DFT results

When an O atom (bonded to 1 In, 1 Ga and 1 Zn; 2.79 Å from the defect) at an O vacancy holding one H (charge +1; as H on metal; the missing O was bonded to 2 Ga and 1 Zn; nearest metals Ga at 1.8 Å, Ga at 2.0 Å, Zn at 2.7 Å, Zn at 2.9 Å and Zn at 3.2 Å) in a-InGaZnO₄ obtained at a quenching rate of 3 K ps⁻¹ is calculated with r²SCAN (remark: such values missed their lab check; a learned potential made the glass), the electric quadrupole coupling constant C_Q of the O-17 nucleus is -4.68 MHz and the η_Q is 0.68.